crystal & symmetry & case & method & remark & result & measured \\
\hline
Ca$_2$SnO$_4$ & I4/mmm & - & PBEsol0 & - & theoretical energy gap 5.23 eV & Ca2SnO4 (Pbam): band gap 5.05 eV \\
Fe$_7$Ni & I4/mmm & neutral nickel-on-iron antisite defect (site 2 of 3), supercell size: 32 atoms & r²SCAN & - & average displacement of first-nearest-neighbor atoms away from the defect site -0.001 angstrom; largest atomic shift in the host crystal 0.021 angstrom & - \\
RuB & Immm & (100)-oriented surface, slab thickness = 8.7 Å & PBEsol & - & surface energy σ 2.93 J/m^2 & - \\
Hf$_2$TiTe$_6$ & R$\bar{3}$ & - & r2SCAN+D3(BJ) & - & lattice parameter a 6.772 angstrom; c-axis length 20.12 angstrom; mass per unit volume 7.297 g/cm³; mean nearest-neighbour distance 2.814 angstrom; mean interlayer spacing ⟨d⟩ 6.707 angstrom & - \\
Ni7Cu5 & Pmm2 & Pt substituting for Ni (site 3 of 5), 1 in 21 & HSE12s & doubtful: the run may have ended in a false, metastable or unconverged electronic or spin state & density of states within about 0.4 eV of the Fermi energy 0.243 states/eV per atom; spin polarisation near the Fermi level -4.21 %; net μ$_{spin}$ per cell 19.73 μB; max. atomic spin moment m$_s$ 1.047 μB & - \\
Ti$_5$Ru$_2$C$_3$ & R$\bar{3}$m & neutral carbon vacancy (site 1 of 2), relative to the pure elements, supercell of 40 atoms & r2SCAN+SOC & doubtful: it includes the strain energy of another functional's geometry & E$_f$ 1.87 eV & - \\
TaNbRu$_3$ & Cmcm & - & r2SCAN-L & - & density of states within about 0.4 eV of the Fermi energy 0.696 states/eV per atom & - \\
AgIn5 & Cmmm & (010) surface, 13.1 Å film & HSE06 & doubtful: it includes the strain energy of another functional's geometry & surface energy σ 0.36 J/m^2 & - \\
InAu$_2$SnBi & C2/m & (010)-oriented surface, slab thickness = 8.9 Å & LDA & doubtful & density of states within about 0.2 eV of the Fermi energy 0.306 states/eV per atom & - \\
ScTe$_4$ & P4/mcc & (100)-oriented surface, slab thickness = 12.6 Å & OFR2 & - & E$_{vac}$ − E$_{CBM}$ 4.57 eV & - \\
2H-WS2 & P63/mmc & Y substituting for W, 1 in 8 & r2SCAN+D3(BJ) & doubtful: the moment doesn't fit the electron count, so bands are partly filled on this k-mesh & net μ$_{spin}$ per cell 2.062 μB; max. atomic spin moment m$_s$ 0.328 μB & - \\
Y$_2$CoAl$_4$Ge$_2$ & I4/mmm & - & SevenNet-0 (machine-learned potential) & - & heat of formation -0.68 eV/atom & - \\
K$_2$UO$_4$ & Cmmm & - & HSEsol & - & theoretical largest energy gap near the Fermi level 4.013 eV; theoretical E$_{LUMO}$ − E$_{HOMO}$ 4.013 eV & - \\
Zr$_4$Pd$_3$PtGe$_4$ & Pm & - & optB88-vdW & doubtful: it includes the strain energy of another functional's geometry & heat of formation -0.90 eV/atom & - \\
Cu2GeS3 & Imm2 & (010) surface, 11.0 Å film & HSE06 & doubtful: it includes the strain energy of another functional's geometry & surface energy σ 0.27 J/m^2 & - \\
WGe$_2$ & I4/mmm & (101)-oriented surface, slab thickness = 9.2 Å & HSE06 & doubtful: it includes the strain energy of another functional's geometry & surface energy σ 1.74 J/m^2 & - \\
TaNbW$_6$ & Cmmm & neutral tungsten-on-tantalum antisite defect, supercell size: 32 atoms & r²SCAN & - & density of states within about 0.4 eV of the Fermi energy 0.383 states/eV per atom & - \\
NaCuZr$_2$F$_{11}$ & P$\bar{1}$ & neutral fluorine vacancy (site 3 of 6), relative to the pure elements, supercell of 30 atoms & r²SCAN & - & E$_f$ 4.06 eV & - \\
KPtO$_6$I & P312 & - & PBEsol & - & CBM effective mass 1.23 m₀ & - \\
IrCo2Pt & R-3m & (11-20) surface, 6.6 Å film & HSE06 & doubtful & WF 4.52 eV & - \\
SrCu$_4$Sn$_2$ & I4/mcm & (101)-oriented surface, slab thickness = 8.4 Å & HSE06 & - & theoretical energy gap 0.00 eV & - \\
RbCrO3Cl & P21/c & neutral Li interstitial, 24-atom cell & r²SCAN & - & net μ$_{spin}$ per cell 1 μB; max. atomic spin moment m$_s$ 0.552 μB & - \\
Ti3Nb2 & I4/mmm & (001) surface, 14.5 Å film & r2SCAN+D3(BJ) & - & surface energy σ 2.15 J/m^2 & - \\
Sc$_4$SiGe$_3$O$_{14}$ & P1 & - & rigid-ion Morse (force field) & - & atomic volume 12.2 Å³/atom & - \\